Computed values

Compound; Symmetry; Case; Method; Remark; Result; observed
NbTa2TiC4; Cmmm, No. 65; -; MACE-MPA-0 (machine-learned potential); -; ΔHf -0.72 eV per atom; -
Zn4CdS5(11-20) surface; R3m, No. 160; d_slab = 7.7 Å; GGA-PBEsol; -; "⟨dNN⟩ 2.289 Å; film thickness t from the outermost nuclear positions 6.650 Å; minimum atomic pair distance r_min 2.247 Å"; -
hexagonal close-packed Ni(0001) surface; -; d_slab = 12.3 Å; GGA-PBEsol; -; computed bandgap 0.00 eV; bulk Ni (Fm-3m): band gap = 0 eV (a metal, no gap)
Pb2TeSe; P4/mmm, No. 123; -; rev-vdW-DF2; -; mean atomic volume 32.1 Å3/atom; -
romarchite (SnO); -; ε_biaxial = +0.5%, strain plane (001); PBE+D3(BJ); -; "a-axis lattice constant 3.857 Å; c-axis lattice parameter 4.721 Å"; unstrained SnO (litharge type (B10), P4/nmm): a = 3.796 Å
Ta2NbO6(10-10) surface; P-3m1, No. 164; d_slab = 9.4 Å; GGA-PBE; -; work function 4.22 eV; -
CrBr2; C2/m; sheet, 4 layers; r²SCAN+rVV10; not the ground state; maximum spin magnetic moment on a single atom 3.553 μB; -
SiSn(10-11) surface; R-3m, No. 166; 7.1 Å thick hydrogen-passivated film; GGA-PBE; -; electron affinity 3.97 eV; -